We ran DFT-PBE on MnFe4Pd2Ni3 (P4mm) and found that its cell volume per atom is 13 Å3/atom. We ran DFT-PBE on WNb2VO8 (Pmmm, No. 47) and found that its cell volume per atom is 11 Å3/atom. When strontium hafnate (Cmcm, No. 63) (uniaxial strain ε = -1% along [100]) is calculated with MACE-MPA-0 (machine-learned potential), the cell volume per atom is 14 Å3/atom. We ran DFT-PBEsol on TiAlO3 (R3c, No. 161) and found that its cell volume per atom is 9 Å3/atom.